Calculated properties

crystal & method & remark & result \\
\hline
gas-phase reaction MoO2Br2 + SiH4 → MoO2HBr + SiH3Br & transition-state theory on r2SCAN-D4//PBE0-D3(BJ) & not checked against measurements & log10 of the rate per molecule in s⁻¹ at a co-reactant partial pressure of 100 Pa and 200 °C -9.1; log10 of the rate per molecule in s⁻¹ at a co-reactant partial pressure of 100 Pa and 300 °C -7.0; log10 of the rate per molecule in s⁻¹ at a co-reactant partial pressure of 100 Pa and 400 °C -5.5 \\
the gas-phase reaction HfCp(NMe2)3 + NH3 → HfCp(NH2)(NMe2)2 + HNMe2 & transition-state theory on r2SCAN-D4//PBE0-D3(BJ) & not checked against measurements; the barrier from the reactants' complex may be much higher & log10 of the rate per molecule in s⁻¹ at a co-reactant partial pressure of 100 Pa and 200 °C -1.7; log10 of the rate per molecule in s⁻¹ at a co-reactant partial pressure of 100 Pa and 300 °C -1.1; log10 of the rate per molecule in s⁻¹ at a co-reactant partial pressure of 100 Pa and 400 °C -0.6 \\
gas-phase reaction SiMe4 + HF → SiMe3F + CH4 & transition-state theory on ωB97M-V//PBE0-D3(BJ) & not checked against measurements; the barrier from the reactants' complex may be much higher & log10 of the rate per molecule in s⁻¹ at a co-reactant partial pressure of 100 Pa and 200 °C -12.6; log10 of the rate per molecule in s⁻¹ at a co-reactant partial pressure of 100 Pa and 300 °C -9.8; log10 of the rate per molecule in s⁻¹ at a co-reactant partial pressure of 100 Pa and 400 °C -7.9 \\
the gas-phase reaction RuCp(allyl)(CO) + NH3 → RuCp(NH2)(CO) + propene & transition-state theory on ωB97M(2)//PBE0-D3(BJ) & not checked against measurements; the barrier from the reactants' complex may be much higher & log10 of the rate per molecule in s⁻¹ at a co-reactant partial pressure of 100 Pa and 200 °C -10.0; log10 of the rate per molecule in s⁻¹ at a co-reactant partial pressure of 100 Pa and 300 °C -7.8; log10 of the rate per molecule in s⁻¹ at a co-reactant partial pressure of 100 Pa and 400 °C -6.3 \\
gas-phase reaction BiI3 + H2O → BiI2(OH) + HI & transition-state theory on r2SCAN-D4//ωB97M-V & not checked against measurements; the saddle lies below the separated products; the barrier from the reactants' complex may be much higher & log10 of the rate per molecule in s⁻¹ at a co-reactant partial pressure of 100 Pa and 200 °C -4.2; log10 of the rate per molecule in s⁻¹ at a co-reactant partial pressure of 100 Pa and 300 °C -2.9; log10 of the rate per molecule in s⁻¹ at a co-reactant partial pressure of 100 Pa and 400 °C -2.0 \\
gas-phase reaction La(OEt)3 + H2O → La(OH)(OEt)2 + EtOH & transition-state theory on PBE0-D3(BJ) & not checked against measurements; the saddle lies below the separated products; the reactants first form a complex; the barrier from the reactants' complex may be much higher & log10 of the rate per molecule in s⁻¹ at a co-reactant partial pressure of 100 Pa and 400 °C 6.8 \\
gas-phase reaction Zn(NEt2)2 + H2S → Zn(NEt2)(SH) + HNEt2 & transition-state theory on ωB97M-V//PBE0-D3(BJ) & not checked against measurements; the reactants first form a complex; the barrier from the reactants' complex may be much higher & log10 of the rate per molecule in s⁻¹ at a co-reactant partial pressure of 100 Pa and 200 °C 2.3; log10 of the rate per molecule in s⁻¹ at a co-reactant partial pressure of 100 Pa and 300 °C 2.3; log10 of the rate per molecule in s⁻¹ at a co-reactant partial pressure of 100 Pa and 400 °C 2.3 \\
gas-phase reaction Zr(NEtMe)4 + H2S → Zr(NEtMe)3(SH) + HNEtMe & transition-state theory on ωB97M(2)//PBE0-D3(BJ) & not checked against measurements; the barrier from the reactants' complex may be much higher & log10 of the rate per molecule in s⁻¹ at a co-reactant partial pressure of 100 Pa and 200 °C 0.7; log10 of the rate per molecule in s⁻¹ at a co-reactant partial pressure of 100 Pa and 300 °C 0.9; log10 of the rate per molecule in s⁻¹ at a co-reactant partial pressure of 100 Pa and 400 °C 1.0 \\
gas-phase reaction Ta(NEt2)5 + H2O → Ta(NEt2)4(OH) + HNEt2 & transition-state theory on ωB97M(2)//PBE0-D3(BJ) & not checked against measurements; the reactants first form a complex; the barrier from the reactants' complex may be much higher & log10 of the rate per molecule in s⁻¹ at a co-reactant partial pressure of 100 Pa and 200 °C 1.0; log10 of the rate per molecule in s⁻¹ at a co-reactant partial pressure of 100 Pa and 300 °C 1.1; log10 of the rate per molecule in s⁻¹ at a co-reactant partial pressure of 100 Pa and 400 °C 1.2 \\
gas-phase reaction GeMe4 + HF → GeMe3F + CH4 & transition-state theory on CCSD(T)//PBE0-D3(BJ) & not checked against measurements; the barrier from the reactants' complex may be much higher & log10 of the rate per molecule in s⁻¹ at a co-reactant partial pressure of 100 Pa and 200 °C -14.3; log10 of the rate per molecule in s⁻¹ at a co-reactant partial pressure of 100 Pa and 300 °C -11.3; log10 of the rate per molecule in s⁻¹ at a co-reactant partial pressure of 100 Pa and 400 °C -9.1 \\
gas-phase reaction AlHMe2 + H2O → AlMe2(OH) + H2 & transition-state theory on r2SCAN-D4//PBE0-D3(BJ) & not checked against measurements; the reactants first form a complex; the barrier from the reactants' complex may be much higher & log10 of the rate per molecule in s⁻¹ at a co-reactant partial pressure of 100 Pa and 300 °C 6.6; log10 of the rate per molecule in s⁻¹ at a co-reactant partial pressure of 100 Pa and 400 °C 6.0 \\
gas-phase reaction NbF5 + H2O → NbF4(OH) + HF & transition-state theory on PBE0-D3(BJ) & not checked against measurements; the saddle lies below the separated products; the barrier from the reactants' complex may be much higher & log10 of the rate per molecule in s⁻¹ at a co-reactant partial pressure of 100 Pa and 200 °C 1.5; log10 of the rate per molecule in s⁻¹ at a co-reactant partial pressure of 100 Pa and 300 °C 1.7; log10 of the rate per molecule in s⁻¹ at a co-reactant partial pressure of 100 Pa and 400 °C 1.9 \\